Simulation summary

[DFT-PBEsol] GeSb2STe3, neutral V_Sb (site 1 of 2) in a sheet, 28-atom cell (remark: doubtful): work function φ = 5.04 eV
[DFT-PBEsol] HfWFe2 (P4/mmm), (110) surface, 4.2 Å film (remark: doubtful): work function φ = 4.35 eV
[rVV10] Ca2PdCd, (010)-oriented film, about 8 Å thick (on the ordered crystal's own axes), with Ba for the outermost Ca: work function φ = 2.74 eV
[DFT-PBE] Pt2B (P63/mmc), (10-10) surface, 10.2 Å film (remark: doubtful: the cells may differ in a second way, such as a distortion that only some of them made, so their differences needn't come from the stated change): work function φ = 5.28 eV